| compound | space group | theory | remark | energy of mixing from Pd3Pt2NiGe3 and Pd3Pt2NiSi3 in the Pm structure [meV/atom] |
|---|---|---|---|---|
| Pd3Pt2NiSi2Ge | Pm, #6 | revTPSS | doubtful: it includes the strain energy of another functional's geometry | -13.23 |